Calculated properties

- ordered Ta$_{0.5}$Nb$_{0.5}$N (space group P$\bar{6}$m2), fluorine replacing nitrogen (next to 6 Nb), x_F = 25%: PBEsol electronic DOS in a window of about ±0.4 eV centered on the Fermi energy 0.352 states/eV per atom